Calculated properties

BiNbSe4, sheet, -1.5% uniaxial strain in its plane, at right angles to a shortest lattice vector; DFT (PBE); electron work function 5.72 eV